formula  symmetry  system  theory  remark  result
SnGeO4  P21/c  +1.5% biaxial strain in the (100) plane  PBE  -  strain energy 4.036 meV per atom; mean in-plane stress σ_∥ (positive = tensile) 4.072 GPa
Ru₃NbO₈  R-3  -2.4% [1-100] uniaxial strain  GFN1-xTB (tight binding)  -  strain energy 1.827 meV per atom; longitudinal stress in uniaxial tension (+) or compression (−) -3.157 GPa
Fe₄TaHf  P6₃mc  under biaxial strain of -1.5% in the (0001) plane  PBE  doubtful  strain energy 5.375 meV per atom
V₄TaHf  R-3m  under biaxial strain of -3% in the (11-20) plane  PET-MAD-S 1.6 (machine-learned potential)  -  strain energy 18.42 meV per atom; mean in-plane stress σ_∥ (positive = tensile) -6.511 GPa
CdMgSiGeO₆  R3  under biaxial strain of +2.25% in the (0001) plane  revPBE  doubtful: it includes the strain energy of another functional's geometry  strain energy 6.216 meV per atom
Al₂NP  R3m  +2% equibiaxial strain in (11-20), other strain components zero  LDA  -  strain energy 10.35 meV per atom; mean in-plane stress σ_∥ (positive = tensile) 5.480 GPa
MnCoPd3Ni3  P4mm  -1% uniaxial strain along [001]  PET-OMat-S (machine-learned potential)  -  strain energy 0.450 meV per atom; longitudinal stress in uniaxial tension (+) or compression (−) -1.091 GPa
Ti₂La₂O₇  Cmc2₁  under biaxial strain of -0.75% in the (001) plane  rev-vdW-DF2  -  strain energy 1.060 meV per atom; mean in-plane stress σ_∥ (positive = tensile) -1.822 GPa
Rh₂MnO₄  Fd-3m  +6.75% shear, axes [001] and [110]  PBE  -  strain energy 8.422 meV per atom; shear stress σ_s 3.478 GPa
Cd2Sb2Te5  P-3m1  +2.25% uniaxial strain along [11-20], other dimensions held  PET-OMat-S+D3(BJ) (machine-learned potential)  -  strain energy 3.562 meV per atom; longitudinal stress in uniaxial tension (+) or compression (−) 1.660 GPa
Mo₄S₃Se₃Te₂  Pm  under biaxial strain of -2% in the (001) plane  PET-MAD-S 1.6+D3(BJ) (machine-learned potential)  -  strain energy 9.640 meV per atom; mean in-plane stress σ_∥ (positive = tensile) -3.913 GPa
Nb2WMo2  R-3m  -2% biaxial strain in the (0001) plane  r²SCAN  doubtful  strain energy 12.38 meV per atom
ZnCdSe₂  P3m1  under biaxial strain of -0.5% in the (0001) plane  WC  -  strain energy 0.367 meV per atom; mean in-plane stress σ_∥ (positive = tensile) -0.475 GPa
BaAlSiH  P3m1  -2.4% biaxial strain in the (0001) plane, other dimensions held  HSE06  doubtful: it includes the strain energy of another functional's geometry  strain energy 24.91 meV per atom
ZnTe  P6₄22  +2.25% equibiaxial strain in (0001), other strain components zero  MACE-MPA-0 (machine-learned potential)  -  strain energy 8.892 meV per atom; mean in-plane stress σ_∥ (positive = tensile) 2.277 GPa
Al2TaNbO8  Cm  +3% uniaxial strain along [100]  PET-MAD-S 1.6 (machine-learned potential)  -  strain energy 5.676 meV per atom; longitudinal stress in uniaxial tension (+) or compression (−) 4.897 GPa